First-principles data

r²SCAN gives Zn substituting for W in BaWO4 in C2/c (1 in 4) a ΔE_sub of 11.87 eV.